initially bare rutile SnO2(110), after replacing 3.1 O per nm² by 2 Cl each, reaction O(surface) + 2 HCl(g) → 2 Cl(surface) + H2O(g), 1.29 nm² cell by (RPA+rSE)@PBEsol//r²SCAN+rVV10 (remark: not checked against measurements; sensitive to the slab's thickness) → average ΔE of reaction over the coverage range from zero to the present coverage -1.70 eV